We ran HSE06 hybrid DFT on SrCaFe4Ge4 (space group No. 65) and found that its calculated band gap E_g is 0.00 eV.
When TaVN2 (space group P321) is calculated with HSE06 hybrid DFT, the formation energy from the elements is -1.19 eV per atom.
We ran HSE06 hybrid DFT on Rh2In3Sn (space group No. 42) and found that its formation energy from the elements is -0.51 eV per atom.
When YMnRuSi2 (space group No. 119) is calculated with HSE06 hybrid DFT, the cell volume per atom is 16.4 Å3/atom.
When TiCoNiAl3 (space group No. 139) is calculated with DFT (PBEsol), the magnetic moment is 0.08 μB per atom.
We ran DFT (PBEsol) on Hg2SiTe4 (space group No. 121) and found that its Debye temperature from elastic constants is 141.7 K.
We ran r2SCAN meta-GGA on TiPd5Sb (space group No. 123) and found that its cell volume per atom is 16.7 Å3/atom.
We ran DFT (PBEsol) on ordered Sc0.5In0.5N (space group No. 141) and found that its low-frequency dielectric constant is 45.9.